Calculated properties

compound  system  method  remark  E$_t$ − E$_v$ (0/-1), Si [eV]
an O dangling bond (backed by one Si) near the interface of SiO2 on Si(001) under 1.5% biaxial compression  5.4 Å into the amorphous SiO2 from interface 1  HISS  one site in one model; a nearby site is lower; a lower state of another sort isn't counted; the same calculation in HSE06 missed its lab check  0.06